Computed values

SrSiN2 in P21/c was studied in r2SCAN+rVV10, where its total magnetic moment per atom equals 0.0 μB/atom.